At the r2SCAN level, the (100) surface plane of RbCl3 [P-1] (16.5 Å film) shows an ionization potential of 7.1 eV.
At the PBEsol level, the (100) surface plane of Y2Te3 [Fddd] (8.6 Å film) shows an ionization potential of 4.9 eV.
At the LDA level, S at the I position in a sheet of CaTlTeI (1 in 9) (remark: doubtful) shows an ionization potential of 6.3 eV.
At the HSE06 level, the (001) surface of Pb2HgS3 [C2/m] (12.0 Å film) shows an ionization potential of 4.9 eV.
At the PBEsol level, the (010) surface of BiAlTe3 [P21/m] (4.1 Å film) shows an ionization potential of 5.4 eV.
According to r2SCAN, the (100) surface of LiSrBi [P4/nmm] (7.2 Å film) has an ionization potential of 3.2 eV.
According to HSEsol, the (11-20) surface of KLi2AcBi2 [P-3m1] (9.8 Å film) has an ionization potential of 3.7 eV.
At the HISS level, the (11-20) surface of GaAl3As3Sb [P3m1] (8.2 Å film) shows an ionization potential of 5.8 eV.
At the PBEsol level, the (10-10) surface plane of CaAuSb [P63mc] (4.0 Å film) shows an ionization potential of 3.7 eV.
According to HISS, the (100) surface of BeZn3Te4 [I-42m] (14.9 Å film) has an ionization potential of 6.3 eV.
At the HSE06 level, the (001) surface of La2CrO6 [C2/c] (16.0 Å film) shows an ionization potential of 5.9 eV.
At the rev-vdW-DF2 level, the (100) surface plane of BaCuBSe3 [C2/m] (15.4 Å film) (remark: doubtful: the cells may differ in a second way, such as a distortion that only some of them made, so their differences needn't come from the stated change) shows an ionization potential of 3.9 eV.